{"formula": "CoCaLi3N3", "sg": "R-3", "xc": "DFT (r2SCAN)", "magnetisation [T]": 0.54, "spin polarisation at Fermi level [%]": 100}
{"formula": "Zn8Cu4Sr", "sg": "I4/mmm", "xc": "DFT (r2SCAN)", "unscreened plasma energy of free electrons [eV]": 5.43, "least unscreened plasma energy over polarisations [eV]": 5.34, "lowest plasmon [eV]": 11.98, "plasmonic quality −ε1/ε2 at 633 nm": 1.1, "sunlight absorbed by an opaque piece [%]": 23, "daylight through a 10 nm film [%]": 27}